First-principles data

one Si atom on free-standing monolayer 1H-WSe2 with two Se vacancies, one in each face and as close as they can be by transition-state theory on HSE06-D3(BJ) on r²SCAN+rVV10 geometries (remark: not checked against measurements; bonds of the sheet break open; only between two bound sites, not for getting free; leaving the opening costs more; rough, by a factor of ten or more; no tunnelling) => lg(k_cross/s⁻¹) for the barrier through the sheet (from the landing site, 25 °C) -17.2, lg(k_cross/s⁻¹) for the barrier through the sheet (from the landing site, 400 °C) -0.4
one helium atom on suspended monolayer 1H-MoSe2 with a single top-side selenium vacancy by transition-state theory on HSE06-D3(BJ) on r²SCAN+rVV10 geometries (remark: not checked against measurements; rough, by a factor of ten or more; no tunnelling) => log10(rate/s⁻¹) for single-pore barrier crossing from the gas (p = 1 bar, T = 25 °C) -70.6, log10(rate/s⁻¹) for single-pore barrier crossing from the gas (p = 1 bar, T = 400 °C) -27.6
one argon atom on suspended monolayer 1H-WSe2 with a single top-side selenium vacancy by transition-state theory on RPBE-D3(0) on r²SCAN+rVV10 geometries (remark: not checked against measurements; bonds of the sheet break open; new bonds form within the sheet; rough, by a factor of ten or more; no tunnelling) => log10(rate/s⁻¹) for single-pore barrier crossing from the gas (p = 1 bar, T = 25 °C) -151.4, log10(rate/s⁻¹) for single-pore barrier crossing from the gas (p = 1 bar, T = 400 °C) -63.7
1H-WSe2 monolayer (free-standing) with two nearest-possible Se vacancies on opposite faces, plus one O atom by transition-state theory on r²SCAN+rVV10 (remark: not checked against measurements; bonds of the sheet break open; only between two bound sites, not for getting free; assumes that the spin changes freely; leaving the opening costs more; rough, by a factor of ten or more; no tunnelling) => lg(k_cross/s⁻¹) for the barrier through the sheet (from the landing site, 25 °C) -13.2, log₁₀ of the TST pre-exponential factor in s⁻¹ for through-sheet crossing from the landing site, 25 °C 13.4, lg(k_cross/s⁻¹) for the barrier through the sheet (from the landing site, 400 °C) 1.5, log₁₀ of the TST pre-exponential factor in s⁻¹ for through-sheet crossing from the landing site, 400 °C 13.3
one F atom on free-standing monolayer h-BN with a 21.8° tilt grain boundary of pentagons and heptagons containing N–N bonds, the relaxed defect's two sides differ, and one is called the upper by transition-state theory on RPBE-D3(0) on r²SCAN+rVV10 geometries (remark: not checked against measurements; bonds of the sheet break open; the atom probably desorbs more easily than it passes; rough, by a factor of ten or more; no tunnelling) => base-10 log of the rate constant for penetrating the sheet in s⁻¹, from the site reached on landing from above, at 25 °C -55.5, base-10 log of the rate constant for penetrating the sheet in s⁻¹, from the site reached on landing from above, at 400 °C -17.6
one Br atom on a suspended h-BN monolayer with a V_B whose 3 rim atoms are O-substituted by transition-state theory on HSE06-D3(BJ) on r²SCAN+rVV10 geometries (remark: not checked against measurements; bonds of the sheet break open; the atom probably desorbs more easily than it passes; rough, by a factor of ten or more; no tunnelling) => lg(k_cross/s⁻¹) for the barrier through the sheet (from the landing site, 25 °C) -70.9, lg(k_cross/s⁻¹) for the barrier through the sheet (from the landing site, 400 °C) -25.3
one neon atom on suspended monolayer 1H-MoSe2 with a single top-side selenium vacancy by transition-state theory on r²SCAN+rVV10 (remark: not checked against measurements; bonds of the sheet break open; new bonds form within the sheet; rough, by a factor of ten or more; no tunnelling) => log10(rate/s⁻¹) for single-pore barrier crossing from the gas (p = 1 bar, T = 25 °C) -99.4, base-10 logarithm of the per-pore translocation prefactor in s⁻¹ from the gas phase at 1 bar and 25 °C 5.9, log10(rate/s⁻¹) for single-pore barrier crossing from the gas (p = 1 bar, T = 400 °C) -40.5, base-10 logarithm of the per-pore translocation prefactor in s⁻¹ from the gas phase at 1 bar and 400 °C 6.2
single H atom on freestanding 1L h-BN with one V_N defect, the relaxed defect's two sides differ, and one is called the upper by transition-state theory on HSE06-D3(BJ) on r²SCAN+rVV10 geometries (remark: not checked against measurements; only between two bound sites, not for getting free; leaving the opening costs more; rough, by a factor of ten or more; no tunnelling) => base-10 log of the rate constant for penetrating the sheet in s⁻¹, from the site reached on landing from above, at 25 °C -18.4, base-10 log of the rate constant for penetrating the sheet in s⁻¹, from the site reached on landing from above, at 400 °C -0.8
one Ne atom on free-standing monolayer 1H-MoS2 with a vacancy of one Mo and all its six S neighbours by transition-state theory on HSE06-D3(BJ) on r²SCAN+rVV10 geometries (remark: not checked against measurements; the empty opening is metastable; rough, by a factor of ten or more; no tunnelling) => log10(rate/s⁻¹) for single-pore barrier crossing from the gas (p = 1 bar, T = 25 °C) 0.3, log10(rate/s⁻¹) for single-pore barrier crossing from the gas (p = 1 bar, T = 400 °C) 4.0
one Ar atom on free-standing graphene with a divacancy rebuilt as three pentagons and three heptagons by transition-state theory on HSE06-D3(BJ) on r²SCAN+rVV10 geometries (remark: not checked against measurements; bonds of the sheet break open; the path crosses beside the opening; rough, by a factor of ten or more; no tunnelling) => log10(rate/s⁻¹) for single-pore barrier crossing from the gas (p = 1 bar, T = 25 °C) -350.1, log10(rate/s⁻¹) for single-pore barrier crossing from the gas (p = 1 bar, T = 400 °C) -152.1
one chlorine atom on suspended monolayer 1H-WS2 with a single top-side sulfur vacancy by transition-state theory on RPBE-D3(0) on r²SCAN+rVV10 geometries (remark: not checked against measurements; bonds of the sheet break open; the atom probably desorbs more easily than it passes; rough, by a factor of ten or more; no tunnelling) => base-10 log of the rate constant for penetrating the sheet in s⁻¹, from the site reached on landing from above, at 25 °C -115.9, base-10 log of the rate constant for penetrating the sheet in s⁻¹, from the site reached on landing from above, at 400 °C -44.2
one O2 molecule on free-standing nanoporous graphene (one C6 ring removed, 6 edge atoms each passivated by one H) by transition-state theory on r²SCAN+rVV10 (remark: not checked against measurements; the gas may also react with the sheet; rough, by a factor of ten or more; no tunnelling) => log10(rate/s⁻¹) for single-pore barrier crossing from the gas (p = 1 bar, T = 25 °C) -13.1, base-10 logarithm of the per-pore translocation prefactor in s⁻¹ from the gas phase at 1 bar and 25 °C 4.2, log10(rate/s⁻¹) for single-pore barrier crossing from the gas (p = 1 bar, T = 400 °C) -3.1, base-10 logarithm of the per-pore translocation prefactor in s⁻¹ from the gas phase at 1 bar and 400 °C 4.6